Calculated properties

amorphous In-Ga-Zn-O (In:Ga:Zn = 1:2:1), O atom (of a hydroxyl; neighbours In at 2.12 Å (which has 6 O), In at 2.31 Å (6 O); H at 0.967 Å; 0.97 Å from the defect) at interstitial H (charge +1; as a hydroxyl; nearest metals In at 2.7 Å, Ga at 2.9 Å, In at 2.9 Å, Ga at 3.2 Å and Ga at 3.3 Å), 1 eV broadening, energy scale calibrated to ZnO's measured peak; r²SCAN with half a core hole (remark: not checked against measurements; a learned potential made the glass; includes a lasting rearrangement of the glass); O K-edge σ_abs at peak 1 of 5 0.83 Mb; O K-edge absorption cross section at the 2nd of 5 peaks 0.98 Mb; O K-edge absorption cross section at the 3rd of 5 peaks 0.99 Mb; cross section at the 4th of 5 maxima in the O K-edge XANES 0.80 Mb; cross section at the 5th of 5 maxima in the O K-edge XANES 0.46 Mb
amorphous In-Zn oxide (In:Zn = 1:3), O atom (of a hydroxyl; neighbours Zn at 2.04 Å (which has 5 O), Zn at 2.10 Å (4 O), In at 2.32 Å (6 O); H at 0.970 Å; 0.97 Å from the defect) at interstitial H (charge +1; as a hydroxyl; nearest metals Zn at 2.4 Å, Zn at 2.4 Å, Zn at 2.4 Å, In at 2.5 Å and In at 2.7 Å), 1 eV broadening, energy scale calibrated to ZnO's measured peak; r²SCAN with half a core hole (remark: not checked against measurements; a learned potential made the glass); O K-edge σ_abs at peak 1 of 2 1.23 Mb; O K-edge absorption cross section at the 2nd of 2 peaks 1.01 Mb
amorphous In-Ga-Zn-O (In:Ga:Zn = 2:1:2), O atom (neighbours Zn at 2.00 Å (which has 4 O), In at 2.05 Å (6 O), In at 2.09 Å (5 O)), defect-free, quenched sample 3, 1 eV broadening, energy scale calibrated to ZnO's measured peak; r²SCAN with half a core hole (remark: not checked against measurements; a learned potential made the glass); O K-edge σ_abs at peak 1 of 3 0.81 Mb; O K-edge absorption cross section at the 2nd of 3 peaks 0.86 Mb; O K-edge absorption cross section at the 3rd of 3 peaks 0.46 Mb
melt-quenched amorphous InGaZnO₄ (quench rate 3 K/ps), O atom (neighbours In at 2.05 Å (which has 5 O), In at 2.06 Å (4 O), In at 2.17 Å (5 O); 3.0 Å from the defect) at an O vacancy (charge +2; the missing O was bonded to 2 In, 1 Ga and 1 Zn; nearest metals In at 2.4 Å, In at 2.5 Å, Zn at 2.5 Å, Ga at 2.9 Å and Ga at 3.4 Å), 1 eV broadening, energy scale calibrated to ZnO's measured peak; r²SCAN with a full core hole (remark: not checked against measurements; a learned potential made the glass); O K-edge σ_abs at peak 1 of 2 1.06 Mb; O K-edge absorption cross section at the 2nd of 2 peaks 0.80 Mb
amorphous In-Ga-Zn-O (In:Ga:Zn = 1:1:2), O atom (neighbours Ga at 1.82 Å (which has 4 O), Zn at 1.92 Å (4 O), Zn at 1.95 Å (3 O); 3.47 Å from the defect) at an O vacancy (charge 0; the missing O was bonded to 2 In and 2 Zn; nearest metals Zn at 1.7 Å, In at 2.2 Å, In at 2.6 Å, Zn at 3.0 Å and Ga at 3.1 Å), 1 eV broadening, energy scale calibrated to ZnO's measured peak; r²SCAN with half a core hole (remark: not checked against measurements; a learned potential made the glass); O K-edge σ_abs at peak 1 of 2 1.18 Mb; O K-edge absorption cross section at the 2nd of 2 peaks 0.49 Mb
amorphous In-Ga-Zn-O (In:Ga:Zn = 4:1:1), mean spectrum of 8 random O atoms, defect-free, quenched sample 2, 1 eV broadening, energy scale calibrated to ZnO's measured peak; r²SCAN with half a core hole (remark: not checked against measurements; a learned potential made the glass); O K-edge σ_abs at peak 1 of 2 0.91 Mb; O K-edge absorption cross section at the 2nd of 2 peaks 0.97 Mb
amorphous In-Ga-Zn oxide (In:Ga:Zn = 5:1:6), O atom (neighbours In at 2.02 Å (which has 5 O), In at 2.19 Å (6 O), In at 2.20 Å (7 O); 2.93 Å from the defect) at an O vacancy (charge +2; the missing O was bonded to 1 In and 3 Zn; nearest metals Zn at 1.8 Å, Zn at 2.4 Å, Zn at 2.5 Å, Zn at 2.9 Å and In at 3.2 Å), 1 eV broadening, energy scale calibrated to ZnO's measured peak; LAK with a full core hole on r²SCAN geometries (remark: not checked against measurements; a learned potential made the glass); O K-edge σ_abs at peak 1 of 3 0.78 Mb; O K-edge absorption cross section at the 2nd of 3 peaks 0.68 Mb; O K-edge absorption cross section at the 3rd of 3 peaks 0.46 Mb
amorphous In-Zn-O with In:Zn = 1:1, O atom (neighbours Zn at 2.01 Å (which has 4 O), In at 2.07 Å (4 O), In at 2.20 Å (6 O); 2.69 Å from the defect) at an O vacancy (charge +2; the missing O was bonded to 2 In and 2 Zn; nearest metals Zn at 2.1 Å, In at 2.3 Å, In at 2.5 Å, Zn at 3.0 Å and Zn at 3.1 Å), 1 eV broadening, energy scale calibrated to ZnO's measured peak; r²SCAN with half a core hole (remark: not checked against measurements; a learned potential made the glass); O K-edge σ_abs at peak 1 of 3 0.95 Mb; O K-edge absorption cross section at the 2nd of 3 peaks 0.99 Mb; O K-edge absorption cross section at the 3rd of 3 peaks 0.43 Mb
Ga₂O₃ in the amorphous phase, O atom (neighbours Ga at 1.83 Å (which has 4 O), Ga at 1.93 Å (4 O), Ga at 2.02 Å (5 O); 2.38 Å from the defect) at an O vacancy (charge 0; the missing O was bonded to 4 Ga; nearest metals Ga at 1.4 Å, Ga at 2.0 Å, Ga at 2.1 Å, Ga at 2.2 Å and Ga at 3.4 Å), 1 eV broadening, energy scale calibrated to ZnO's measured peak; r²SCAN with a full core hole (remark: not checked against measurements; a learned potential made the glass); O K-edge σ_abs at peak 1 of 2 1.22 Mb; O K-edge absorption cross section at the 2nd of 2 peaks 0.78 Mb
amorphous In-Ga-Zn-O (In:Ga:Zn = 10:1:1), O atom (neighbours In at 2.11 Å (which has 5 O), In at 2.23 Å (6 O), In at 2.25 Å (5 O), In at 2.42 Å (5 O); 2.62 Å from the defect) at an O vacancy (charge 0; the missing O was bonded to 3 In; nearest metals In at 1.8 Å, In at 1.8 Å, In at 3.0 Å, In at 3.2 Å and In at 3.5 Å), 1 eV broadening, energy scale calibrated to ZnO's measured peak; r²SCAN with a full core hole (remark: not checked against measurements; a learned potential made the glass); O K-edge σ_abs at peak 1 of 3 1.10 Mb; O K-edge absorption cross section at the 2nd of 3 peaks 0.71 Mb; O K-edge absorption cross section at the 3rd of 3 peaks 0.72 Mb
amorphous In-Ga-O with In:Ga = 1:1, mean spectrum of 8 random O atoms, defect-free, quenched sample 4, 1 eV broadening, energy scale calibrated to ZnO's measured peak; LAK with a full core hole on r²SCAN geometries (remark: not checked against measurements; a learned potential made the glass); O K-edge σ_abs at peak 1 of 2 0.86 Mb; O K-edge absorption cross section at the 2nd of 2 peaks 0.80 Mb
amorphous In-Ga-Zn-O (In:Ga:Zn = 3:1:2), mean spectrum of 8 random O atoms, defect-free, quenched sample 2, 1 eV broadening, energy scale calibrated to ZnO's measured peak; r²SCAN with half a core hole (remark: not checked against measurements; a learned potential made the glass); O K-edge σ_abs at peak 1 of 3 0.99 Mb; O K-edge absorption cross section at the 2nd of 3 peaks 0.96 Mb; O K-edge absorption cross section at the 3rd of 3 peaks 0.40 Mb
amorphous In-Ga-Zn oxide (In:Ga:Zn = 1:3:2), O atom (neighbours Ga at 1.88 Å (which has 5 O), Zn at 1.91 Å (4 O), Ga at 2.00 Å (5 O), In at 2.19 Å (6 O)), defect-free, quenched sample 3, 1 eV broadening, energy scale calibrated to ZnO's measured peak; r²SCAN with half a core hole (remark: not checked against measurements; a learned potential made the glass); O K-edge σ_abs at peak 1 of 3 1.10 Mb; O K-edge absorption cross section at the 2nd of 3 peaks 1.14 Mb; O K-edge absorption cross section at the 3rd of 3 peaks 1.12 Mb
amorphous In-Ga-Zn-O (In:Ga:Zn = 1:1:4), O atom (neighbours Zn at 1.92 Å (which has 4 O), Zn at 2.00 Å (4 O), Zn at 2.01 Å (4 O), Zn at 2.05 Å (4 O); 2.42 Å from the defect) at an O vacancy (charge +2; the missing O was bonded to 1 Ga and 3 Zn; nearest metals Zn at 2.2 Å, Zn at 2.4 Å, Ga at 2.4 Å, Zn at 2.6 Å and Ga at 3.1 Å), 1 eV broadening, energy scale calibrated to ZnO's measured peak; r²SCAN with a full core hole (remark: not checked against measurements; a learned potential made the glass); O K-edge σ_abs at peak 1 of 3 1.19 Mb; O K-edge absorption cross section at the 2nd of 3 peaks 0.70 Mb; O K-edge absorption cross section at the 3rd of 3 peaks 0.44 Mb
amorphous In-Ga oxide (In:Ga = 3:1), O atom (neighbours In at 2.06 Å (which has 5 O), In at 2.07 Å (6 O), In at 2.10 Å (6 O)), defect-free, quenched sample 4, 1 eV broadening, energy scale calibrated to ZnO's measured peak; r²SCAN with half a core hole (remark: not checked against measurements; a learned potential made the glass); O K-edge σ_abs at peak 1 of 2 1.10 Mb; O K-edge absorption cross section at the 2nd of 2 peaks 1.00 Mb
In₂O₃ in the amorphous phase, O atom (neighbours In at 2.10 Å (which has 6 O), In at 2.11 Å (6 O), In at 2.13 Å (6 O)), defect-free, quenched sample 1, 1 eV broadening, energy scale calibrated to ZnO's measured peak; r²SCAN with a full core hole (remark: not checked against measurements; a learned potential made the glass); O K-edge σ_abs at peak 1 of 3 1.01 Mb; O K-edge absorption cross section at the 2nd of 3 peaks 0.62 Mb; O K-edge absorption cross section at the 3rd of 3 peaks 0.67 Mb